Simulation summary

Q: What does DFT (LDA) give for Pd7Ni3 (space group C2/m)?
A: The magnetic moment is 0.45 μB/atom.